According to DFT-PBEsol, Cu5 Ni1 V2 (P4̄m2, #115) has a density of states within about 0.2 eV of the Fermi energy of 0.766 states/eV per atom.